formula & space group & case & theory & remark & zero-phonon line (ZPL) for electron capture at q = -2 [eV] & relaxation energy for electron capture in charge state -2 [eV] & E$_{em}$ (radiative e⁻ capture, initial charge -2) [eV] & FWHM at 300 K of the luminescence from electron capture by a centre of charge -2 [eV] \\
\hline
KAgHfTe2Se & P21/m & Hf vacancy & r²SCAN+rVV10 with HSE06 band edges & further charges may be stable & 0.40 & 0.15 & 0.25 & 0.21 \\